Computed values

1. InGaZnO<sub>4</sub> (amorphous, low density, 5.24 g/cm³), O atom (bonded to 2 In and 1 Ga; 2.83 Å from the defect) at an O vacancy holding two H (charge +2; as one H on metal and a hydroxyl; the missing O was bonded to 1 In, 1 Ga and 1 Zn; nearest metals Ga at 1.6 Å, Zn at 2.0 Å, Zn at 3.0 Å, In at 3.0 Å and In at 3.6 Å): LAK on r²SCAN geometries (remark: such values missed their lab check; a learned potential made the glass) quadrupole coupling C_Q of ¹⁷O 4.27 MHz